Computed values

amorphous Si3N4 slab bearing 4.3 NH2 and 4.3 NH per square nanometer of surface, etch step (*N)3Si(NH2) + HF(g) + NH3(g) → (*N)2SiF(NH2) + *NH + NH3(g) (HF breaking the Si-N back bond, with NH3 as the proton's relay), reacting Si initially has N nearest neighbors at 1.72, 1.75, 1.77 and 1.77 Å and loses its bond to the one at 1.77 Å, 1.16 nm² cell / transition-state theory on rev-vdW-DF2//r²SCAN+rVV10 (remark: r2SCAN+rVV10 missed its lab check on barriers; a higher saddle may lie on the way; its edge-sharing tetrahedra may be unusually reactive; one patch of a glass that a learned potential made; one site of one small amorphous model; the barrier may be largely the molecule's release from another site; the surface is metastable, as it has a lower form) / log10 of the rate constant of crossing the barrier in s⁻¹ (from the adsorbed state, 25 °C) -23.0 / log10 of the rate constant of crossing the barrier in s⁻¹ (from the adsorbed state, 250 °C) -7.6 / log10 of the rate constant of crossing the barrier in s⁻¹ (from the adsorbed state, 600 °C) 0.6
α-cristobalite SiO2(101) with 4.9 single silanols per nm², etch step (*O)SiF3 + HF(g) + H2O(g) → *OH + H2O(g) + SiF4(g) (HF breaking the last Si-O back bond, with H2O as the proton's relay; once the site has reacted with 2 HF), 1.63 nm² cell / transition-state theory on HSE06-D3(BJ)//r²SCAN+rVV10 (remark: r2SCAN+rVV10 missed its lab check on barriers; the products lie above the transition state; this method's largest rise lies between other states) / log10 of the rate constant of crossing the barrier in s⁻¹ (from an intermediate, 25 °C) -2.5 / log10 of the rate constant of crossing the barrier in s⁻¹ (from an intermediate, 250 °C) 4.0 / log10 of the rate constant of crossing the barrier in s⁻¹ (from an intermediate, 600 °C) 7.5
OH-Si(111) (every atop Si site bearing one OH), etch step (*Si)3Si(OH) + HF(g) + HF(g) → (*Si)3SiF + HF(g) + H2O(g) (HF replacing OH, with a second HF as the proton's relay), 1.15 nm² slab model / transition-state theory on RPBE//r²SCAN+rVV10 (remark: r2SCAN+rVV10 missed its lab check on barriers; a higher saddle may lie on the way) / log10 of the rate constant of crossing the barrier in s⁻¹ (from the adsorbed state, 25 °C) -7.3 / log10 of the rate constant of crossing the barrier in s⁻¹ (from the adsorbed state, 250 °C) 1.3 / log10 of the rate constant of crossing the barrier in s⁻¹ (from the adsorbed state, 600 °C) 5.9
hydroxylated bixbyite In2O3(111), with 3.4 bridging OH per nm², reaction OH* + N2H4 → NHNH2* + H2O (surface group's replacement), 1.78 nm² cell / transition-state theory on r²SCAN+rVV10 (remark: not checked against measurements; the barrier may be largely the molecule's release from another site; the products lie above the transition state) / log10 of the rate constant of crossing the barrier in s⁻¹ (from the adsorbed state, 100 °C) 2.0 / log10 of the rate constant of crossing the barrier in s⁻¹ (from the adsorbed state, 200 °C) 4.4 / log10 of the rate constant of crossing the barrier in s⁻¹ (from the adsorbed state, 300 °C) 6.0 / log10 of the rate constant of crossing the barrier in s⁻¹ (from the adsorbed state, 400 °C) 7.1
clean (10-10) facet of wurtzite-phase ZnO, reaction AlMe2* → AlMe* + Me* (further dissociation; following AlMe3 → AlMe2* + Me*; the grafted Al is bonded to two O and one Zn of the surface), lateral cell area of 1.34 nm² / transition-state theory on r²SCAN+rVV10 (remark: not checked against measurements) / log10 of the rate constant of crossing the barrier in s⁻¹ (100 °C) 6.1 / log10 of the rate constant of crossing the barrier in s⁻¹ (200 °C) 7.8 / log10 of the rate constant of crossing the barrier in s⁻¹ (300 °C) 8.9 / log10 of the rate constant of crossing the barrier in s⁻¹ (400 °C) 9.7
Si(111) surface with its remaining dangling bonds terminated by H, reaction F* + H* → HF(g) (recombinative desorption) at two neighbouring top atoms (Ge-F and Ge-H), lateral cell area of 1.15 nm² / transition-state theory on RPBE//r²SCAN+rVV10 (remark: r2SCAN+rVV10 missed its lab check on barriers; a state with two lone dangling bonds may have a lower, spin-polarized form; the products lie above the transition state) / log10 of the rate constant of crossing the barrier in s⁻¹ (400 °C) 0.9 / log10 of the rate constant of crossing the barrier in s⁻¹ (600 °C) 3.7 / log10 of the rate constant of crossing the barrier in s⁻¹ (800 °C) 5.5 / log10 of the rate constant of crossing the barrier in s⁻¹ (1000 °C) 6.7
hydroxylated alpha-Al2O3 (0001) surface with 15.3 bridging OH groups per square nanometre, reaction O-H* + FeCp2 → O-Fe(C5H5)* + CpH (first ligand exchange), lateral cell area of 1.37 nm² / transition-state theory on HSE06-D3(BJ)//r²SCAN+rVV10 (remark: r2SCAN+rVV10 missed its lab check on barriers; a spin crossing wasn't calculated; its electronic state is in doubt) / log10 of the rate constant of crossing the barrier in s⁻¹ (from the adsorbed state, 100 °C) -26.0 / log10 of the rate constant of crossing the barrier in s⁻¹ (from the adsorbed state, 200 °C) -17.4 / log10 of the rate constant of crossing the barrier in s⁻¹ (from the adsorbed state, 300 °C) -11.9 / log10 of the rate constant of crossing the barrier in s⁻¹ (from the adsorbed state, 400 °C) -7.9
Ge(001)-(2×1) with all other surface sites capped by H, reaction Ga(C2H5)3(g) → Ga(C2H5)2* + C2H5* (dissociative adsorption) at the two atoms of one dimer (bare Ge and bare Ge), lateral cell area of 2.56 nm² / transition-state theory on HSE06-D3(BJ)//r²SCAN+rVV10 (remark: r2SCAN+rVV10 missed its lab check on barriers) / log10 of the rate constant of crossing the barrier in s⁻¹ (from the adsorbed state, 300 °C) 7.2 / log10 of the rate constant of crossing the barrier in s⁻¹ (from the adsorbed state, 400 °C) 7.9 / log10 of the rate constant of crossing the barrier in s⁻¹ (from the adsorbed state, 500 °C) 8.5
bare MgO(100), ligand transfer O* + MoF6 → O-MoF5* + F*, which hands F to a top Mg atom (originally bonded to 5 O), 1.41 nm² cell / transition-state theory on rev-vdW-DF2//r²SCAN+rVV10 (remark: not checked against measurements; a higher saddle may lie on the way; a lower path may exist; the path was followed in a higher electronic state) / log10 of the rate constant of crossing the barrier in s⁻¹ (from the adsorbed state, 150 °C) -2.0 / log10 of the rate constant of crossing the barrier in s⁻¹ (from the adsorbed state, 250 °C) 1.1 / log10 of the rate constant of crossing the barrier in s⁻¹ (from the adsorbed state, 350 °C) 3.3
TiO2(101) (anatase), bare, reaction AlCl3 → AlCl2* + Cl* (dissociative adsorption), lateral cell size 1.16 nm² / transition-state theory on HSE06-D3(BJ)//r²SCAN+rVV10 (remark: r2SCAN+rVV10 missed its lab check on barriers) / log10 of the rate constant of crossing the barrier in s⁻¹ (from the adsorbed state, 100 °C) -0.3 / log10 of the rate constant of crossing the barrier in s⁻¹ (from the adsorbed state, 200 °C) 2.4 / log10 of the rate constant of crossing the barrier in s⁻¹ (from the adsorbed state, 300 °C) 4.2 / log10 of the rate constant of crossing the barrier in s⁻¹ (from the adsorbed state, 400 °C) 5.4
otherwise H-passivated 3C-SiC(001)-2×1, reaction CH3* + H* → CH4(g) (recombinative desorption) at the two atoms of one dimer (Si-CH3 and Si-H), lateral cell area of 1.52 nm² / transition-state theory on HSE06-D3(BJ)//r²SCAN+rVV10 (remark: r2SCAN+rVV10 missed its lab check on barriers; a higher saddle may lie on the way; other bonds change too) / log10 of the rate constant of crossing the barrier in s⁻¹ (1100 °C) 1.0 / log10 of the rate constant of crossing the barrier in s⁻¹ (1350 °C) 3.0 / log10 of the rate constant of crossing the barrier in s⁻¹ (1600 °C) 4.5
bare InAs(001)-β2(2×4), reaction PH2C(CH3)3(g) → PHC(CH3)3* + H* (dissociative adsorption) at the two atoms of one dimer (bare As and bare As), at a top dimer, A_cell = 2.96 nm² / transition-state theory on RPBE//r²SCAN+rVV10 (remark: r2SCAN+rVV10 missed its lab check on barriers; the adsorbed state is at another site) / log10 of the rate constant of crossing the barrier in s⁻¹ (from the adsorbed state, 400 °C) 1.2